At the PBEsol level, tetragonal MoW2Si [P4_2/mmc] shows an atomic volume of 14.6 Å³/atom. According to evGW0@r2SCAN, CrVO4-type indium vanadate has a calculated E_gap of 5.73 eV. According to AM05, hexagonal CuNi [P-6m2] has a DOS near E_F (about ±0.2 eV) of 0.880 states/eV per atom and an avg. Fermi velocity v_F of 3.321 10⁵ m/s. At the PBEsol level, rhombohedral Pb2TlRbCl6 [R3] (constrained to the KTlPb2Cl6 lattice) (remark: without LO-TO splitting) shows a highest phonon wavenumber at q = 0 (without LO–TO splitting) of 243 cm-1.